DFT results

| formula | space group | case | functional | remark | E<sub>vac</sub> − E<sub>VBM</sub> [eV] |
|---|---|---|---|---|---|
| wurtzite magnesium telluride | - | (10-10) surface plane, 11.9-Å-thick slab | SCAN | - | 6.1 |
| HfO2 | P42/nmc | (100) surface, 9.0 Å film | optB88-vdW | - | 5.2 |
| Bi2Sb2SeTe5 | - | neutral Te vacancy (next to 2 Bi and 1 Sb) in a sheet, 20-atom cell | HSE06 | doubtful | 4.9 |
| HfSSe | P3m1 | 2D sheet, 2-layer stack | PBE+D3(BJ) | - | 5.7 |